Calculated properties

| Formula | Space group | System | Functional | Remark | Result |
|---|---|---|---|---|---|
| AgIn4 (110) surface | I4/mmm, no. 139 | 9.3 Å film | r2SCAN+D4 | doubtful | DOS near EF (about ±0.2 eV) 0.435 states/eV per atom |
| Ni2ZnAl2 | P4/mbm, no. 127 | neutral Al on the Ni site (Al_Ni), 30-atom cell | PBEsol | - | DOS near EF (about ±0.4 eV) 0.261 states/eV per atom |